DFT results

| crystal | symmetry | functional | minimum distance from Y to its nearest neighbors [Å] | longest Y–neighbour distance in the first coordination sphere [Å] |
|---|---|---|---|---|
| Y4AsO4Cl | No. 10 | r2SCAN | 2.232 | 2.350 |